DFT results

r2SCAN+D3(BJ) gives TiPBr [P3m1, #156] an E_form of -1.0 eV atom⁻¹.